First-principles data

Task: estimate the DFT (PBEsol) result for Ta$_6$Cu$_3$Ag [#38].
Answer: DOS near E$_F$ (about ±0.2 eV) 0.586 states/eV per atom, Hill shear modulus 70.74 GPa, isotropic Young's modulus in the Voigt–Reuss–Hill (VRH) scheme 189.3 GPa, VRH Poisson's ratio 0.338, polycrystalline longitudinal elastic wave velocity v$_l$ 4.453 km s⁻¹ and polycrystalline transverse sound velocity 2.205 km s⁻¹